Calculations on a wurtzite-phase AlN(0001) film with top and bottom RuAl(110) electrodes shorted together (8 cation planes thick, CsCl-type RuAl strained to fit the film, abrupt single-domain model, polarized from bottom to top, with one N moved from the film's outermost layer into the electrode at the bottom interface, one per 83 Å², neutral cell, planes counted from the interface that the polarization points away from) with r2SCAN+rVV10 (remark: not checked against measurements; the electrode is strained by up to 6.2%) yield a g(E_F) for cation layer 7 of 0.0053 per eV per cation and a g(E_F) for cation layer 8 of 0.017 per eV per cation.